Simulation summary

GGA-PBE gives the point defect Fe_Mo in WMoS₄ (P6̄m2) (site fraction 1/4) (remark: doubtful) a net spin magnetization integrated over the cell of 2 μB.
r²SCAN gives the point defect Bi_Ba⁰ (site 2 of 2) in Ba₂BiSbO₄Cl₂ (Amm2) (30 atoms per supercell) a net spin magnetization integrated over the cell of 1 μB and a highest spin moment of any atom of 0.316 μB.
revPBE+D3 gives P substituting for S in In2Ga2SSe3 (P3m1) (1 in 4) (remark: doubtful) a net spin magnetization integrated over the cell of 0.390 μB and a highest spin moment of any atom of 0.036 μB.
GGA-PBEsol predicts that the point defect V_Ta⁰ in monoclinic lanthanum tantalate (24 atoms per supercell) has a net spin magnetization integrated over the cell of 1 μB and a highest spin moment of any atom of 0.332 μB.